First-principles data

We ran PBEsol ΔSCF on r2SCAN+rVV10 geometries on a surface Hf atom (bonded to 3 O and 4 F, and to O of the adsorbate; 2.1 Å below the adsorbate-free surface's top heavy atom) beside intact adsorbed acetone on fluorinated m-HfO2(-111) slab with 18.3 F atoms per nm² of surface (coverage 0.76 × 10¹⁴ cm⁻²) (remark: its lab check passed, but had no case like this; the surface is metastable, as it has a lower form; its calibration, in a metal, may not carry over; a bond of the surface opens; less sure for a transition metal in a compound) and found that its Hf 4f7/2 binding energy (referenced to the vacuum level of the adsorbate-free surface, calibrated to one measured line) is 24.23 eV.